Computed values

[SevenNet-0 (machine-learned potential)] rhombohedral TiWC₂ (titanium tungsten carbide) (R3m): lowest optical phonon at the zone centre (negative if imaginary) = 115.0 cm⁻¹
[Stillinger-Weber (force field)] monoclinic Zn₂Cd₃STe₄ (Cm), biaxially strained by -3.6% in the (010) plane: lowest optical phonon at the zone centre (negative if imaginary) = 58.64 cm⁻¹
[MACE-MPA-0 (machine-learned potential)] trigonal SrAl₂Si₂O₈ (strontium aluminosilicate) (P-3), cell parameters taken from BaAl₂Si₂O₈: lowest optical phonon at the zone centre (negative if imaginary) = 64.54 cm⁻¹
[HSE06] orthorhombic CaAg₃Ga₂ intermetallic (Cmmm), biaxially strained by -1% in the (001) plane: lowest optical phonon at the zone centre (negative if imaginary) = 49.15 cm⁻¹
[PBEsol] orthorhombic KNa₂P (potassium sodium phosphide) (Pmmn), biaxially strained by -0.75% in the (001) plane: lowest optical phonon at the zone centre (negative if imaginary) = 48.02 cm⁻¹
[r2SCAN+rVV10] hexagonal SiSe₂ (silicon diselenide) (P6₃mc): lowest optical phonon at the zone centre (negative if imaginary) = 24.17 cm⁻¹
[vdW-DF2] hexagonal PF₅ (phosphorus(V) fluoride) (P6₃/mmc), external pressure of 1 GPa (remark: doubtful: the differences between the cells may be largely numerical noise or rounding): lowest optical phonon at the zone centre (negative if imaginary) = 87.40 cm⁻¹
[MACE-MPA-0 (machine-learned potential)] orthorhombic Ru₅Cu₃ intermetallic (Amm2): lowest optical phonon at the zone centre (negative if imaginary) = 77.41 cm⁻¹
[PBEsol] orthorhombic Mg₃CdO₄ (magnesium cadmium oxide) (Imm2): lowest optical phonon at the zone centre (negative if imaginary) = 122.5 cm⁻¹, mean electronic relative permittivity = 3.590, long-wavelength refractive index (mean over directions) = 1.895
[PET-MAD-S 1.6 (machine-learned potential)] tetragonal BaMg₂CdGa intermetallic (I4mm): lowest optical phonon at the zone centre (negative if imaginary) = 72.25 cm⁻¹
[r2SCAN] tetragonal Ru₂YSiP (I4mm): lowest optical phonon at the zone centre (negative if imaginary) = 141.1 cm⁻¹
[PBEsol] orthorhombic HfSiC₂ (Pmc2₁), biaxially strained by -1.2% in the (001) plane: lowest optical phonon at the zone centre (negative if imaginary) = 69.96 cm⁻¹
[HSE06] tetragonal Zr₄CdGa intermetallic (I422): lowest optical phonon at the zone centre (negative if imaginary) = 99.31 cm⁻¹
[LDA] CdHg3Te4 (I-42m): lowest optical phonon at the zone centre (negative if imaginary) = 21.37 cm⁻¹
[PET-OMAD-S (machine-learned potential)] hexagonal HfMoN₂ (hafnium molybdenum nitride) (P-6): lowest optical phonon at the zone centre (negative if imaginary) = 135.4 cm⁻¹
[PBEsol] cubic AgFr₂AsCl₆ (Fm-3m): lowest optical phonon at the zone centre (negative if imaginary) = 39.83 cm⁻¹, mean electronic relative permittivity = 5.392, long-wavelength refractive index (mean over directions) = 2.322, birefringence (extraordinary less ordinary index) = 0.000